DFT results

A neutral Sb vacancy (site 3 of 3) in BiSb3SeTe5 in Cm, #8 (30-atom cell, from the pure elements) was studied in MACE-MPA-0+D3(BJ) (machine-learned potential), where its energy of formation equals 1.24 eV.
Within MACE-MPA-0 (machine-learned potential), a neutral La vacancy in LaRh3B2 in P6/mmm, #191 (36-atom cell, from the pure elements) is found to have an energy of formation of 1.45 eV.
Neutral Tl on the Pt site in PtTl2 in I4/mcm, #140 (24-atom cell, Tl-rich) was studied in LDA (remark: doubtful: it includes the strain energy of another functional's geometry), where its energy of formation equals 0.56 eV.
A neutral Ag vacancy in Ag in Fm-3m (27-atom cell, from the pure elements) was studied in MACE-MPA-0 (machine-learned potential), where its energy of formation equals 0.77 eV. Measurements on Ag (Fm-3m) find a vacancy formation energy of 1.1 eV (average of experimental values).
Within r2SCAN+D3(BJ), neutral Na on the Au site in Au2Na in Fd-3m, #227 (24-atom cell, Na-rich) (remark: doubtful: it includes the strain energy of another functional's geometry) is found to have an energy of formation of -0.24 eV.
Neutral Cd on the Zn site (site 2 of 4) in ordered Cd0.2Zn0.8Se in Cm, #8 (30-atom cell, from the pure elements) was studied in PBEsol+D3(BJ) (remark: doubtful: it includes the strain energy of another functional's geometry), where its energy of formation equals 0.16 eV.
A neutral B vacancy (next to 3 As and 1 Sb) in B2SbAs in R3m, #160 (32-atom cell, from the pure elements) was studied in PBEsol (remark: doubtful), where its energy of formation equals 1.33 eV.
A neutral Sb vacancy (next to 1 Al and 3 Ga) in ordered Ga0.5Al0.5Sb in P3m1, #156 (36-atom cell, from the pure elements) was studied in PBEsol (remark: doubtful), where its energy of formation equals 2.71 eV.
A neutral O vacancy (site 2 of 4) in LaYNb2O8 in C2, #5 (24-atom cell, from the pure elements) was studied in RPBE (remark: doubtful: it includes the strain energy of another functional's geometry), where its energy of formation equals 5.31 eV.
Within PBE, a neutral Sn vacancy in ordered Ge0.875Sn0.125 in P3m1, #156 (under +3% of biaxial strain in the (0001) plane, 32-atom cell, Sn-rich) is found to have an energy of formation of 2.34 eV.
A neutral N vacancy (next to 4 Sc and 2 Y) in ScYN2 in P4/mmm, #123 (32-atom cell, from the pure elements) was studied in LDA (remark: doubtful: it includes the strain energy of another functional's geometry), where its energy of formation equals 4.08 eV.
Within PBE, a neutral Rh vacancy in RuRh in R-3m (32-atom cell, Ru-rich) is found to have an energy of formation of 2.53 eV.